## Cs2BeGeTe4 in C2/c, (001) surface
r2SCAN+rVV10 results
surface energy σ: 0.22 J m-2

## tetragonal GaPd5As in No. 123, (113) surface
r²SCAN results
surface energy σ: 1.38 J m-2